First-principles data

Task: estimate the HSE06 result for BeHgCd2S4 [R3m] (on the lattice of BeHgZn2S4).
Answer: computed bandgap 2.11 eV

Q: What does r2SCAN give for Ta2Ru2RhCo3 [C2/m]?
A: The ρ(300 K) is 16.7 uOhm cm.

Q: What does HSE06 give for BaAs2 [P2_1/m]?
A: The mean density of states in a window of roughly ±0.2 eV centred on EF is 0.103 states/eV per atom.

Task: estimate the PBEsol result for RhAl2 [Cmcm].
Answer: mean density of states in a window of roughly ±0.2 eV centred on EF 0.271 states/eV per atom, intraband plasma frequency ωp (isotropic average) 5.134 eV and product of resistivity and electron mean free path, averaged over directions 14.65 10⁻¹⁶ Ω m²

Q: What does mBEEF give for LiC2O2 [C2/m] (+2% biaxial strain in the (010) plane)?
A: The strain-induced change in total energy is 1.607 meV per atom and the average of the two in-plane principal stresses (tension taken as positive) is 2.128 GPa.

Q: What does LDA give for MgYZn2Hg [I-4m2]?
A: The mean density of states in a window of roughly ±0.2 eV centred on EF is 0.578 states/eV per atom.

Q: What does r2SCAN give for KBC [P-6m2]?
A: The min. optical phonon freq. at Γ (imag. as negative) is 169.7 cm⁻¹.

Task: estimate the PBEsol result for CaCu3 [R-3m].
Answer: product of resistivity and electron mean free path, averaged over directions 10.75 10⁻¹⁶ Ω m², basal-plane ρλ 8.834 10⁻¹⁶ Ω m², bulk resistivity × MFP, c direction 18.96 10⁻¹⁶ Ω m², νH 0.302, polycrystalline longitudinal elastic wave velocity vl 4.382 km/s and aggregate shear-wave velocity VS 2.334 km/s

Task: estimate the r2SCAN result for LuAlO3 [R3c] (remark: doubtful: two programs disagree under PBEsol).
Answer: average lattice thermal conductivity at 300 K 7.198 W m-1 K-1, lattice thermal conductivity κ⊥ (normal to c) at 300 K 6.528 W m-1 K-1, lattice thermal conductivity κL along c at 300 K 8.538 W m-1 K-1 and average κL at 300 K (isotopically pure) 7.201 W m-1 K-1
Measurements on LuAlO3 (perovskite, Pnma) find a thermal conductivity of 11 W/(m K) (single crystal, 298 K, undoped, approximate average of literature data) and a thermal conductivity of 11 W/(m K) (298 K, undoped, average of literature values).

Q: What does MACE-MPA-0+D3(BJ) (machine-learned potential) give for Ba3Lu4O9 [R3]?
A: The formation energy per atom is -3.51 eV per atom.

Task: estimate the r2SCAN result for Sc2RhSn [P4/mmm].
Answer: mean density of states in a window of roughly ±0.2 eV centred on EF 0.511 states/eV per atom, average band velocity magnitude at EF 4.437 10⁵ m/s, intraband plasma frequency ωp (isotropic average) 4.144 eV, Drude plasma frequency for light polarized in the basal plane 3.993 eV, ħω_p,c 4.431 eV and product of resistivity and electron mean free path, averaged over directions 15.62 10⁻¹⁶ Ω m²

Q: What does HSE06+D3(BJ) give for HfZrSe2Te2 [Pm]?
A: The mean density of states in a window of roughly ±0.2 eV centred on EF is 0.091 states/eV per atom.